First-principles data

| Formula | Space group | Case | Functional | Result |
|---|---|---|---|---|
| rhombohedral CoNiGe2Si2 | R3m, no. 160 | +3% biaxial strain in (0001), no Poisson relaxation | vdW-DF2 | density of states within about 0.2 eV of the Fermi level 0.318 states/eV per atom |
| orthorhombic Mn3Co5 | Pmm2, no. 25 | under biaxial strain of +1.5% in the (001) plane | DFT (PBEsol) | density of states within about 0.2 eV of the Fermi level 1.282 states/eV per atom; spin polarisation near the Fermi level 9.51 %; largest spin moment on one atom 1.125 μB; mean in-plane stress, positive in tension 8.223 GPa |